{"compound": "gas-phase reaction ZnHBr → Zn + HBr", "method": "ωB97M-V//PBE0-D3(BJ)", "remark": "not checked against measurements; the program warned about an electronic state", "one-step activation enthalpy at 298 K [kJ/mol]": 283.4, "ΔG‡ (298 K, 1 bar), one step [kJ/mol]": 278, "ΔG‡ (500 K, 1 bar), one step [kJ/mol]": 274, "ΔG‡ (700 K, 1 bar), one step [kJ/mol]": 271}
{"compound": "gas-phase reaction Co(acac)2 → Co(acac)(CH3) + CH3C(O)CHCO", "system": "acac: acetylacetonate", "method": "rev-vdW-DF2//PBE0-D3(BJ)", "remark": "the same calculation in ωB97M-V missed its lab check on main-group barriers; the saddle lies below the separated products; a bond opens before this saddle, over an unknown barrier", "ΔH‡(298 K), single step [kJ/mol]": 209.7}
{"compound": "the gas-phase reaction Ti(NEt2)4 + HF → TiF(NEt2)3 + HNEt2", "method": "PBE0-D3(BJ)", "remark": "not checked against measurements; the reactants first form a complex; the barrier from the reactants' complex may be much higher", "apparent enthalpy barrier of the single step at 298 K, relative to infinitely separated reactants [kJ/mol]": -44.4, "single-step activation entropy from isolated reactants at T = 298 K, p = 1 bar [J/(mol K)]": -170}
{"compound": "gas-phase reaction MoOBr4 + SiH4 → Mo(O)HBr3 + SiH3Br", "method": "PBE0-D3(BJ)", "remark": "not checked against measurements", "apparent enthalpy barrier of the single step at 298 K, relative to infinitely separated reactants [kJ/mol]": 73.7, "single-step activation entropy from isolated reactants at T = 298 K, p = 1 bar [J/(mol K)]": -141}
{"compound": "gas-phase reaction MoOF4 + Si(OH)(OSiH3)3 → MoO(OSi(OSiH3)3)F3 + HF", "system": "second reactant: a molecular model of a lone silanol; surface modeled: silica", "method": "PBE0-D3(BJ)//ωB97X-D3(BJ)", "remark": "not checked against measurements", "ΔH‡ (298 K, singlet path, vs. separated reactants) [kJ/mol]": 4.6}
{"compound": "bimolecular gas-phase abstraction step CH3 + RhCl3 → CH3Cl + RhCl2", "method": "PBE0-D3(BJ)//ωB97X-D3(BJ)", "remark": "the same calculation in ωB97M-V missed its lab check on activation energies; a ground state's spin is unsure", "ΔH‡ for the quartet channel at T = 298 K referenced to the isolated reactants [kJ/mol]": -67.4}
{"compound": "gas-phase reaction SiH3I → SiH2 + HI", "method": "ωB97M-V//PBE0-D3(BJ)", "remark": "this method missed its lab check on main-group barriers; the saddle lies below the separated products", "ΔH‡(298 K), single step [kJ/mol]": 277.3}
{"compound": "the gas-phase reaction Si(CH3)2(N(CH3)2)2 + Si(OH)(OSiH3)3 → Si(CH3)2(N(CH3)2)(OSi(OSiH3)3) + HN(CH3)2", "system": "second reactant: a molecular model of a lone silanol; surface modeled: silica", "method": "PBE0-D3(BJ)//ωB97X-D3(BJ)", "remark": "not checked against measurements; part of the path wasn't followed, so the barrier may be higher", "ΔH‡ (298 K, singlet path, vs. separated reactants) [kJ/mol]": 18.9}
{"compound": "the gas-phase oxidative addition Mo(CO)5 + Si2H6 → Mo(SiH3)2(CO)5", "method": "r2SCAN-D4//ωB97X-D3(BJ) (ωB97X-V for some structures)", "remark": "the same calculation in ωB97M-V missed its lab check on activation energies", "ΔH‡ (298 K, singlet path, vs. separated reactants) [kJ/mol]": -13.2}
{"compound": "the gas-phase reaction Zn(C2H5)(dmap) → ZnH(C2H5) + CH3N(CH3)CH2C(CH3)O", "system": "dmap: 1-dimethylamino-2-propoxide", "method": "RPBE//PBE0-D3(BJ)", "remark": "the same calculation in ωB97M-V missed its lab check on main-group barriers", "ΔH‡(298 K), single step [kJ/mol]": 125.5}
{"compound": "gas-phase reaction BH2(iBu) → BH + isobutane", "method": "r2SCAN-D4//PBE0-D3(BJ)", "remark": "not checked against measurements; the saddle lies below the separated products", "one-step activation enthalpy at 298 K [kJ/mol]": 372.0}
{"compound": "gas-phase reaction Se(NMe2)2 → SeH(NMe2) + MeN=CH2", "method": "r2SCAN-D4//PBE0-D3(BJ)", "remark": "not checked against measurements", "one-step activation enthalpy at 298 K [kJ/mol]": 158.3}
{"compound": "the gas-phase reaction Hf(NEtMe)4 → Hf(NHMe)(NEtMe)3 + C2H4", "method": "ωB97M(2)//PBE0-D3(BJ)", "remark": "not checked against measurements", "one-step activation enthalpy at 298 K [kJ/mol]": 273.9}
{"compound": "gas-phase reaction TiCp2Cl2 + H2O → TiCpCl2(OH) + CpH", "method": "CCSD(T)//PBE0-D3(BJ)", "remark": "not checked against measurements; the barrier from the reactants' complex may be much higher", "apparent enthalpy barrier of the single step at 298 K, relative to infinitely separated reactants [kJ/mol]": 111.0}
{"compound": "vapor-phase ligand metathesis of SnCl4 with Zn(C2H5)2 giving Sn(C2H5)Cl3 and Zn(C2H5)Cl", "method": "PBE0-D3(BJ)//ωB97X-D3(BJ)", "remark": "not checked against measurements", "ΔH‡ (298 K, singlet path, vs. separated reactants) [kJ/mol]": 4.5}
{"compound": "gas-phase silylation reaction SiH2I2 + SiH4 → SiH3SiHI2 + H2", "method": "CCSD(T)//ωB97X-D3(BJ)", "remark": "not checked against measurements; its basis overbinds saddles with such heavy atoms, so the barrier is probably too low", "ΔH‡ (298 K, singlet path, vs. separated reactants) [kJ/mol]": 276.2}